First-principles data

| Crystal | Space group | measured | Theory | ΔE<sub>f</sub> [eV atom⁻¹] |
|---|---|---|---|---|
| cubic gold germanide AuGe<sub>2</sub> | Pa-3, no. 205 | - | r²SCAN | 0.12 |
| monoclinic bismuth ruthenium sulfide BiRuS | P2<sub>1</sub>/c, no. 14 | - | r²SCAN+rVV10 | -0.38 |
| tetragonal BaSr<sub>2</sub>SiO<sub>5</sub> | I4/mcm, no. 140 | - | HSE | -3.03 |
| orthorhombic Sr<sub>2</sub>Fe<sub>4</sub>GeAs<sub>3</sub> | Pmn2<sub>1</sub>, no. 31 | - | r²SCAN | -0.52 |
| Mg3Hg2Se5 | I-4m2 | - | r²SCAN+rVV10 | -0.95 |
| triclinic sodium niobium oxide Na<sub>13</sub>Nb<sub>4</sub>O<sub>17</sub> | P-1, no. 2 | - | r²SCAN | -2.35 |
| trigonal yttrium iron silicide YFe<sub>2</sub>Si<sub>3</sub> | P-3m1, no. 164 | - | r²SCAN | -0.44 |
| orthorhombic Ni<sub>2</sub>SiP | Pbcm, no. 57 | - | r²SCAN | -0.42 |
| Sc3GaO6 | R-3 | - | r²SCAN | -3.41 |
| hexagonal strontium gallium nitride Sr<sub>3</sub>GaN<sub>3</sub> | P6<sub>3</sub>/m, no. 176 | - | r²SCAN+rVV10 | -0.86 |
| tetragonal Fe-Co-Pt compound Fe<sub>2</sub>CoPt | P4/mmm, no. 123 | - | r²SCAN | -0.22 |
| tetragonal Sc<sub>2</sub>Zr<sub>3</sub>H<sub>4</sub>S<sub>2</sub> | I4/mmm, no. 139 | - | r²SCAN | -1.02 |
| cubic cobalt gallium boride Co<sub>21</sub>Ga<sub>2</sub>B<sub>6</sub> | Fm-3m, no. 225 | - | r²SCAN | -0.11 |
| bixbyite Dy<sub>2</sub>O<sub>3</sub> | - | formation enthalpy = -1866 kJ/mol, or -3.868 eV/atom (α cubic) | LDA | -3.93 |
| TaTeSe | Cm | - | r²SCAN+D4 | -0.69 |
| trigonal Zn<sub>20</sub>W<sub>6</sub>ON<sub>24</sub>Te | P3, no. 143 | - | r²SCAN | -0.43 |
| manganese tungsten rhenium selenide MnW6ReSe16 | #38 | - | r²SCAN+rVV10 | -0.53 |
| Be6PbGe5P12 | C2 | - | r²SCAN | -0.29 |
| orthorhombic lutetium aluminum telluride LuAlTe<sub>3</sub> | Cmc2<sub>1</sub>, no. 36 | - | HSE06+D3 | -1.00 |
| monoclinic Mg<sub>3</sub>HfO<sub>2</sub>(BO<sub>3</sub>)<sub>2</sub> | P2<sub>1</sub>/c, no. 14 | - | r²SCAN+rVV10 | -3.13 |
| orthorhombic lithium yttrium telluride LiYTe<sub>5</sub> | Cmcm, no. 63 | - | r²SCAN | -0.82 |
| hexagonal Ba-Pt-Au compound BaPt<sub>2</sub>Au<sub>3</sub> | P6/mmm, no. 191 | - | r²SCAN | -0.49 |
| spinel CdGa<sub>2</sub>O<sub>4</sub> | - | formation enthalpy = -1355 kJ/mol (298 K) | HSE | -1.72 |
| Rh3Si | I4/mcm | - | r²SCAN | -0.51 |
| triclinic Na-Ni-Cu-In compound NaNi<sub>18</sub>CuIn<sub>41</sub> | P1, no. 1 | - | r²SCAN | -0.15 |
| rhombohedral magnesium ruthenium iodide Mg<sub>3</sub>RuI<sub>8</sub> | R-3m, no. 166 | - | HSE06+D3 | -0.96 |
| KLa5Zn2Ge2O6 | P-3m1 | - | r²SCAN | -2.39 |
| monoclinic ordered GeSe<sub>1.5</sub>S<sub>0.5</sub> | P2, no. 3 | - | r²SCAN | -0.31 |
| rhombohedral Zr-Co-Al compound Zr<sub>2</sub>CoAl<sub>3</sub> | R-3m, no. 166 | - | r²SCAN | -0.55 |
| triclinic sodium copper oxide Na<sub>3</sub>Cu<sub>4</sub>O<sub>8</sub> | P-1, no. 2 | - | r²SCAN | -0.96 |
| Cs2Ba2SrO4 | P-3m1 | - | r²SCAN+rVV10 | -2.31 |
| triclinic barium bismuth oxide Ba<sub>3</sub>BiO<sub>5</sub> | P-1, no. 2 | - | r²SCAN+rVV10 | -2.38 |